Computed values

formula, system, functional, remark, result
substrate-free (0001) slab of 6 cation planes cut from hexagonal La2O3 (space group P-3m1), "indexed on a 3.9 × 3.9 × 6.1 Å cell, 2×2 cell, bare, doped with 1 Lu for La per 53 Å² cell, dopants in the outermost cation layer", r²SCAN on r²SCAN+rVV10 geometries, not checked against measurements, solution energy (taking up bixbyite Lu2O3 and giving off hexagonal La2O3) 1.129 eV per Lu; change in vacuum-level discontinuity on dopant incorporation (surface near the dopants minus remote surface) -0.19 eV
free-standing (001) slab of polar orthorhombic (Pca21) Hf0.5Zr0.5O2 with 6 cation layers, "polar axis c, Hf and Zr in alternate planes, 1×2 cell, with 2 × (OH⁻ added on the positive face and H⁺ added on the negative face), doped with 2 Lu for Hf and 1 O vacancy per 53 Å² cell, dopants in the outermost cation layer at the polarization's negative face", one-shot HSE06 on r²SCAN+rVV10 orbitals and geometries, not checked against measurements, Lu dopant solution energy vs. bixbyite Lu2O3 taken in and monoclinic HfO2 expelled -0.250 eV per Lu
a free-standing (001) film of 6 cation layers cut from monoclinic (P21/c) ZrO2, "2×1 cell, bare, doped with 2 Lu for Zr and 1 O vacancy per 54 Å² cell, dopants in the middle layers", one-shot HSE06 on r²SCAN+rVV10 orbitals and geometries, not checked against measurements; the doped film is only metastable, Lu dopant solution energy vs. bixbyite Lu2O3 taken in and monoclinic ZrO2 expelled 0.572 eV per Lu